DFT results

Crystal & Space group & Method & Bulk modulus B [GPa] \\
\hline
ordered In$_{0.5}$Ga$_{0.5}$Se & P6$_{3}$mc & rVV10 & 29 \\
In$_{5}$GaN$_{6}$ & P31m & PBEsol & 143 \\